Computed values

With r2SCAN on r2SCAN+rVV10 geometries, we obtain for HfS2 (P-3m1) with V on 2.08% of the Hf sites (3.1×10²⁰ cm⁻³) (bulk layered crystal, periodic array of neutral dopants, at the undoped r2SCAN+rVV10 lattice, no spin-orbit coupling) (remark: not checked against measurements) a total moment μ_tot per dopant of 1 μB, a spin magnetic moment at the V site of 1.08 μB and a magnetic moment μ_NN on the neighbors of V of -0.11 μB. Calculations on 4H-SiC (space group P6₃mc) in which Zn replaces 6.25% of the Si atoms (3.0×10²¹ cm⁻³) (r2SCAN cell dimensions of the dopant-free crystal, periodic neutral dopants, h site 4-fold coordinated by C, local point group 3m, spin-orbit effects excluded) with LAK on r2SCAN geometries (remark: not checked against measurements; another form is close in energy, and other methods may prefer it; its carriers are neither clearly free nor bound) yield a total moment μ_tot per dopant of 0.38 μB, a spin magnetic moment at the Zn site of 0.04 μB and a magnetic moment μ_NN on the neighbors of Zn of 0.18 μB. With TASK on r2SCAN+rVV10 geometries, we obtain for 2H-MoSe₂:I (P63/mmc, [I] = 3.2×10²⁰ cm⁻³, 1% of Se sites) (bulk layered compound, periodic impurities in the neutral charge state, lattice vectors from r2SCAN+rVV10 before doping, SOC off) (remark: not checked against measurements; its carriers are neither clearly free nor bound) a total moment μ_tot per dopant of 0.93 μB, a spin magnetic moment at the I site of 0.03 μB and a magnetic moment μ_NN on the neighbors of I of 0.82 μB. Calculations on InAs:Pb (F-43m, [Pb] = 1.1×10²¹ cm⁻³, 6.25% of the In sublattice) (regular array of uncharged dopant atoms, r2SCAN+rVV10-optimized cell of the undoped host, spin-orbit effects omitted) with TASK on r2SCAN geometries (remark: not checked against measurements; its carriers are neither clearly free nor bound) yield a total moment μ_tot per dopant of 0.80 μB, a spin magnetic moment at the Pb site of 0.11 μB and a magnetic moment μ_NN on the neighbors of Pb of 0.32 μB. Calculations on InAlP₂ (P-4m2) with 6.25% Ge substitution for P (1.4×10²¹ cm⁻³) (ordered alloy, periodically repeated neutral dopants, lattice constants fixed at the undoped r2SCAN values, no SOC) with LAK on r2SCAN geometries (remark: not checked against measurements; its carriers are neither clearly free nor bound) yield a total moment μ_tot per dopant of 1 μB, a spin magnetic moment at the Ge site of 0.21 μB and a magnetic moment μ_NN on the neighbors of Ge of 0.14 μB. Calculations on AlSb (F-43m) at a substitutional Ge doping level of 5.4×10²⁰ cm⁻³ (Al-site dopant fraction x = 3.12%) (regular array of uncharged dopant atoms, r2SCAN+rVV10-optimized cell of the undoped host, spin-orbit effects omitted) with TASK on r2SCAN geometries (remark: not checked against measurements) yield a total moment μ_tot per dopant of 0.87 μB, a spin magnetic moment at the Ge site of 0.14 μB and a magnetic moment μ_NN on the neighbors of Ge of 0.34 μB. With LAK on r2SCAN+rVV10 geometries, we obtain for γ-polytype InSe (R3m) where N occupies 6.25% of the Se sites, dopant density 1.1 × 10²¹ cm⁻³ (layered bulk, periodic neutral impurities, site with 3 In neighbors in the layer's upper half (z), cell held at the host r2SCAN+rVV10 lattice, point group 3m at the dopant, SOC neglected) (remark: not checked against measurements; another form is close in energy, and other methods may prefer it; its carriers are neither clearly free nor bound) a total moment μ_tot per dopant of 0.99 μB, a spin magnetic moment at the N site of 0.46 μB and a magnetic moment μ_NN on the neighbors of N of -0.05 μB. With HSE06 on r2SCAN geometries, we obtain for cubic SrTiO3 (Pm-3m) with F on 4.17% of the O sites (2.1×10²¹ cm⁻³) (periodic array of neutral dopants, at the undoped r2SCAN lattice, no spin-orbit coupling) (remark: not checked against measurements; forms that distort the whole host were lower; unreliable, as the coarse k-mesh may polarize the carriers falsely) a total moment μ_tot per dopant of 0.17 μB, a spin magnetic moment at the F site of 0.00 μB and a magnetic moment μ_NN on the neighbors of F of 0.02 μB.